Simulation summary

Crystal & Space group & System & Theory & Remark & Result & observed \\
\hline
Rb3YCl6 & R-3 & - & PET-MAD-S 1.6 (machine-learned potential) & - & frequency of the lowest Γ-point optical mode (negative values denote imaginary frequencies) 48.76 1/cm & - \\
NbTaSi2C4 & P3m1 & -0.8% [11-20] uniaxial strain & BEEF-vdW & - & cell volume per atom 12.4 Å³/atom & - \\
Ba2SrCaS4 & P2/m & +1.5% uniaxial strain along [100] & hybrid DFT (HSE06) & - & lattice parameter a 7.624 Å; lattice parameter b 4.324 Å; c lattice constant 7.514 Å; density 3.775 g/cm³; mean nearest-neighbour distance 3.027 Å; minimum distance from S to its nearest neighbors 2.969 Å & - \\
Co4P4SeS3 & R3 & +2.4% biaxial strain in the (10-10) plane, other dimensions held & GW (G0W0@r2SCAN) & - & calculated minimum direct band gap 1.929 eV & - \\
TaNbMoP3 & R3 & - & hybrid DFT (HSE06) & - & near-Fermi-level density of states (DOS, window half-width ≈ 0.2 eV) 0.357 states/eV per atom & - \\
WVS3Te & P3m1 & - & rVV10 & - & frequency of the lowest Γ-point optical mode (negative values denote imaginary frequencies) 21.97 1/cm & - \\
BaYZn2Ge2 & P-3m1 & - & DFT (PBEsol) & - & ab-plane ρ × λ 13.85 10⁻¹⁶ Ω m²; ν_H 0.227; polycrystalline longitudinal sound velocity 4.415 km s⁻¹; polycrystalline transverse sound velocity 2.625 km s⁻¹; elastic-constant Debye temperature T_D 304.9 K & - \\
strontium titanium oxide & P21/m & +1.5% [001] uniaxial strain & DFT (r2SCAN) & - & static dielectric constant κ 9.7 & unstrained SrTiO3 (perovskite, Pm-3m): static permittivity 300 (298 K) \\
AgH3N3C3O3Cl & R3m & - & hybrid DFT (HSE06) & - & calculated band gap E_g 5.63 eV & - \\
TiNiSi & Pnma & using the TiPtSi cell parameters & DFT (PBEsol) & - & mean nearest-neighbour distance 2.476 Å; Ni-site bond length averaged over the 12 nearest neighbours 2.719 Å & - \\
SrZnSi & I41md & - & DFT (PBEsol) & - & frequency of the lowest Γ-point optical mode (negative values denote imaginary frequencies) 100.8 1/cm; basal-plane ρ_e-ph at 300 K 52.16 μΩ cm; phonon resistivity ρ_ph parallel to c at T = 300 K 164.2 μΩ cm; EPC constant λ 0.398; electron MFP at 300 K 3.709 nm & - \\
CdZn2As2 & R-3m & - & rVV10 & without LO-TO splitting & highest phonon wavenumber at q = 0 (without LO–TO splitting) 184 1/cm & - \\
Mg3MoP4 & Pmn21 & -0.5% [100] uniaxial strain & TM & - & E_strain 0.066 meV per atom; uniaxial stress (tension positive) -0.168 GPa & - \\
MgCd3OTe3 & Pm & - & MACE-MPA-0 (machine-learned potential) & without LO-TO splitting & highest phonon wavenumber at q = 0 (without LO–TO splitting) 483 1/cm & - \\
La2MnCoSi6 & Amm2 & -1.5% equibiaxial strain in (001) & DFT (PBEsol) & - & near-Fermi-level density of states (DOS, window half-width ≈ 0.2 eV) 0.428 states/eV per atom; E_strain 5.247 meV per atom; ⟨σ_∥⟩ (tension positive) -3.416 GPa & - \\
Mg3Nb2 & R-3m & - & DFT (r2SCAN) & - & density 4.338 g/cm³; mean nearest-neighbour distance 2.977 Å; lattice parameter a 2.977 Å; c lattice constant 38.71 Å; Nb-site bond length averaged over the 12 nearest neighbours 3.020 Å & - \\